Q: What does collision-limit rate theory on PW6B95-D3(BJ)//ωB97X-D3(BJ) give for the gas-phase protolysis Mo(NH2)2Cl2 + NH3 → Mo(NH2)3Cl + HCl (remark: the same calculation in ωB97M-V missed its lab check on rates; no saddle was found, and the real rate may be far lower; the pair may be trapped as a complex)?
A: The common logarithm of an upper bound on the second-order rate coefficient in cm³ molecule⁻¹ s⁻¹ at 100 °C in the infinite-pressure limit is -20.6, the common logarithm of an upper bound on the second-order rate coefficient in cm³ molecule⁻¹ s⁻¹ at 200 °C in the infinite-pressure limit is -18.2, the common logarithm of an upper bound on the second-order rate coefficient in cm³ molecule⁻¹ s⁻¹ at 300 °C in the infinite-pressure limit is -16.6 and the common logarithm of an upper bound on the second-order rate coefficient in cm³ molecule⁻¹ s⁻¹ at 400 °C in the infinite-pressure limit is -15.5.

Task: estimate the LC-ωPBE-D3(BJ)/SMD//B3LYP-D4 result for Ge–Ge bond oxidation in GeH(GeH3)2-GeH3 (a germanium cluster model) by H2SO5 in aqueous solution (3 additional explicit water molecules, 1 M preassociated etchant, single-step oxidation) (remark: this method missed its lab check; the change with temperature is unreliable; B3LYP-D4 and ωB97M-V disagree, so the saddle may be misplaced; ωB97M-V's barriers for Ge and SiGe are far above those from measured etch rates).
Answer: log10 of the pseudo-first-order Eyring rate constant per bond in s⁻¹ at 80 °C and 1 mol/L preassociated etchant -13.0 and log10 of the pseudo-first-order Eyring rate constant per bond in s⁻¹ at 130 °C and 1 mol/L preassociated etchant -10.8

Q: What does ωB97M-V//r2SCAN+rVV10 give for the reaction C2H5* + H* → C2H6(g) (recombinative desorption) at two top atoms that face each other across a trough (Ga-C2H5 and Sb-H) on otherwise uncovered (110) surface of GaSb (periodic surface cell, 1.58 nm²) (remark: not checked against measurements)?
A: The energy change of reaction, final state = separated products is -0.68 eV, the energy of reaction to the adsorbed products (desorption not included) is -0.99 eV and the energy cost of desorbing the gaseous product from the surface is 0.31 eV.

Q: What does rev-vdW-DF2 give for AlH(CH3)2* dissociation to Al(CH3)2* and H* on the Al/Ir-terminated IrAl(110) surface with 15.6 preadsorbed Ir atoms per nm² (cell cross-section 1.02 nm^2) (remark: this method missed its lab check on clean surfaces' barriers; an adsorbed state may be short-lived)?
A: The reverse barrier height, Eb,rev, from products at infinite separation on the surface is 0.53 eV.

Q: What does r2SCAN give for an O atom (bonded to 3 In; 3.63 Å from the defect) at an O vacancy (charge +2; the missing O was bonded to 3 In and 1 Ga; nearest metals In at 2.0 Å, In at 2.0 Å, Ga at 2.2 Å, In at 2.6 Å and Ga at 3.7 Å) in amorphous In-Ga mixed oxide with a molar In-to-Ga ratio of 3:1 (remark: such values missed their lab check; a learned potential made the glass; the sign means little, as η is near 1)?
A: The C_Q (e²qQ/h) of ¹⁷O is -3.08 MHz and the quadrupolar asymmetry parameter ηQ is 0.96.

Q: What does HSE06 give for a near-interface V_Ga-H defect at SiO2 on the polar faces of GaN (interface 1 (SiO2 on Ga-polar GaN(0001)), 3.3 Å into the GaN) (remark: one site in one model; the defect moves or rebonds away from this site; this method missed its lab check)?
A: The isotropic 14N hyperfine parameter at the most spin-polarized atom in charge state +3 is 16.8 MHz.

Task: estimate the TASK on r2SCAN geometries result for InAlP2 (P-4m2) with Zn on 3.12% of the Al sites (3.4×10²⁰ cm⁻³) (ordered alloy, periodic array of neutral dopants, at the undoped r2SCAN lattice, no spin-orbit coupling) (remark: not checked against measurements; the band edge that is followed isn't the host's outermost in this method).
Answer: theoretical EC − EV of the undoped host 2.574 eV

Q: What does HSE06 ΔSCF on r2SCAN+rVV10 geometries give for a Cl atom (bonded to Zr; accepting an H bond from N; one of 2 alike) of intact adsorbed ZrCl4 on β-Si3N4 (10-10) with surface densities of 4.5 nm⁻² for NH2 and 4.5 nm⁻² for NH (surface concentration Γ = 0.76 nm⁻²) (remark: not checked against measurements)?
A: The chemical shift ΔEb of the chlorine 2p3/2 binding energy relative to chlorine bonded to zirconium in ZrCl4 vapour is -3.31 eV.